crystal, space group, case, functional, remark, result
Ti5In2, No. 12, "substitutional gallium impurity at the indium site (Ga(In)), site fraction 1/8", DFT-LDA, -, D(E) averaged from about 0.4 eV below to about 0.4 eV above EF 1.174 states/eV per atom
Au5Ag2Cu, No. 12, "neutral silver antisite on the gold site (Ag(Au)) (next to 8 Au and 4 Cu), 32-atom supercell", r2SCAN meta-GGA, -, D(E) averaged from about 0.4 eV below to about 0.4 eV above EF 0.273 states/eV per atom
Ca4AuAg2, No. 166, "neutral interstitial carbon atom (C(i)), 28-atom supercell", r²SCAN+SOC, -, D(E) averaged from about 0.4 eV below to about 0.4 eV above EF 0.576 states/eV per atom
Y3Zn2Ga, No. 123, "neutral zinc vacancy defect (Vac(Zn)), 24-atom supercell", HSE06 hybrid DFT, -, D(E) averaged from about 0.4 eV below to about 0.4 eV above EF 0.614 states/eV per atom
B2 PdAl, -, "substitutional tin impurity at the palladium site (Sn(Pd)), Sn doping level: 3.12%", OFR2, -, D(E) averaged from about 0.4 eV below to about 0.4 eV above EF 0.311 states/eV per atom
TiFe4In, No. 216, "substitutional tantalum impurity at the titanium site (Ta(Ti)), site fraction 1/4", BEEF-vdW, doubtful, D(E) averaged from about 0.4 eV below to about 0.4 eV above EF 0.778 states/eV per atom; spin polarization ratio near the Fermi energy -7.10 %; net μ_spin per cell 27.04 μ_B; largest local spin magnetic moment μ_spin 2.022 μ_B
V, Im-3m, "As substituting for V, 1 in 32", BEEF-vdW, -, D(E) averaged from about 0.4 eV below to about 0.4 eV above EF 1.577 states/eV per atom
L10 AuCu, P4/mmm, "Sb substituting for Au, 1 in 16", r2SCAN meta-GGA, -, D(E) averaged from about 0.4 eV below to about 0.4 eV above EF 0.280 states/eV per atom
LaCo4B, P6/mmm, "Ni substituting for Co (6-fold site), 12.5% Ni", r2SCAN meta-GGA, -, D(E) averaged from about 0.4 eV below to about 0.4 eV above EF 0.885 states/eV per atom; spin polarization ratio near the Fermi energy -62.97 %; net μ_spin per cell 6.491 μ_B; largest local spin magnetic moment μ_spin 1.849 μ_B
VWC2, No. 44, -, r²SCAN-L, -, D(E) averaged from about 0.4 eV below to about 0.4 eV above EF 0.673 states/eV per atom
Ta2W2S7Te, No. 156, "substitutional niobium impurity at the tungsten site (Nb(W)) (next to 3 S and 3 Te), site fraction 1/8", SOGGA11, "doubtful: the cells may differ in a second way, such as a distortion that only some of them made, so their differences needn't come from the stated change", D(E) averaged from about 0.4 eV below to about 0.4 eV above EF 0.465 states/eV per atom
YPtSi, No. 62, "neutral platinum vacancy defect (Vac(Pt)), 24-atom supercell", r2SCAN meta-GGA, -, D(E) averaged from about 0.4 eV below to about 0.4 eV above EF 0.397 states/eV per atom
ZrIrPtZn, No. 119, "substitutional niobium impurity at the zirconium site (Nb(Zr)), site fraction 1/8", DFT-LDA, -, D(E) averaged from about 0.4 eV below to about 0.4 eV above EF 0.336 states/eV per atom
TiTaC, No. 160, "substitutional niobium impurity at the tantalum site (Nb(Ta)) (site 1 of 2), site fraction 1/8", DFT (PBEsol), -, D(E) averaged from about 0.4 eV below to about 0.4 eV above EF 0.665 states/eV per atom
Ti2NiPtAl10, No. 139, -, MS-PBEl, -, D(E) averaged from about 0.4 eV below to about 0.4 eV above EF 0.464 states/eV per atom
CuAgAl12, C2/m, -, r2SCAN meta-GGA, -, D(E) averaged from about 0.4 eV below to about 0.4 eV above EF 0.343 states/eV per atom
ZnInSn, F-43m, "Al substituting for Zn, 1 in 8", DFT (PBEsol), -, D(E) averaged from about 0.4 eV below to about 0.4 eV above EF 0.452 states/eV per atom
Cr4Ga, I4/m, "V substituting for Cr, 5% V", DFT (PBEsol), "doubtful: the average over energy may be far from the value at the Fermi level itself, and can even change the other way", D(E) averaged from about 0.4 eV below to about 0.4 eV above EF 0.718 states/eV per atom
D019 MoIr3, -, -, MS-PBEl, -, D(E) averaged from about 0.4 eV below to about 0.4 eV above EF 0.581 states/eV per atom
Sr2TiPd3As4, No. 115, "neutral strontium antisite on the titanium site (Sr(Ti)), 40-atom supercell", DFT-LDA, -, D(E) averaged from about 0.4 eV below to about 0.4 eV above EF 0.372 states/eV per atom
D022 NbPd3, No. 139, "substitutional yttrium impurity at the niobium site (Y(Nb)), site fraction 1/9", HSE06 hybrid DFT, -, D(E) averaged from about 0.4 eV below to about 0.4 eV above EF 0.325 states/eV per atom
Pd3AgZn, No. 12, -, HSE06 hybrid DFT, -, D(E) averaged from about 0.4 eV below to about 0.4 eV above EF 0.243 states/eV per atom
Nb2MoSe2Te4, No. 156, "substitutional sulfur impurity at the tellurium site (S(Te)) (site 3 of 4), site fraction 1/16", OFR2, "doubtful: the cells may differ in a second way, such as a distortion that only some of them made, so their differences needn't come from the stated change", D(E) averaged from about 0.4 eV below to about 0.4 eV above EF 0.595 states/eV per atom
Mn6BSi2, No. 189, -, DFT (PBEsol), -, D(E) averaged from about 0.4 eV below to about 0.4 eV above EF 0.947 states/eV per atom; spin polarization ratio near the Fermi energy 41.13 %; largest local spin magnetic moment μ_spin 1.859 μ_B
Pt7Cu, No. 225, -, vdW-DF3-opt2, -, D(E) averaged from about 0.4 eV below to about 0.4 eV above EF 1.198 states/eV per atom
ZrIrPt2, No. 123, "substitutional sodium impurity at the zirconium site (Na(Zr)), site fraction 1/8", HSE06 hybrid DFT, -, D(E) averaged from about 0.4 eV below to about 0.4 eV above EF 0.470 states/eV per atom
CoNiAs, No. 189, -, r2SCAN meta-GGA, -, D(E) averaged from about 0.4 eV below to about 0.4 eV above EF 0.794 states/eV per atom
Zr2VSe6, No. 12, -, rVV10, -, D(E) averaged from about 0.4 eV below to about 0.4 eV above EF 0.489 states/eV per atom; spin polarization ratio near the Fermi energy 66.22 %; maximum phonon frequency at Γ (simulation cell) 240.6 1/cm; largest local spin magnetic moment μ_spin 1.230 μ_B
La6Pd9Au3SiSb11, No. 21, -, r2SCAN meta-GGA, -, D(E) averaged from about 0.4 eV below to about 0.4 eV above EF 0.356 states/eV per atom
Ta2AlC MAX phase, P63/mmc, "Be substituting for Al, 25% Be", HISS, -, D(E) averaged from about 0.4 eV below to about 0.4 eV above EF 0.297 states/eV per atom
HfZrCr4, No. 216, "substitutional vanadium impurity at the chromium site, site fraction 1/16", BEEF-vdW, -, D(E) averaged from about 0.4 eV below to about 0.4 eV above EF 0.882 states/eV per atom
Hf2VPd9, No. 123, -, DFT (PBEsol), -, D(E) averaged from about 0.4 eV below to about 0.4 eV above EF 0.448 states/eV per atom; spin polarization ratio near the Fermi energy 80.84 %; largest local spin magnetic moment μ_spin 1.559 μ_B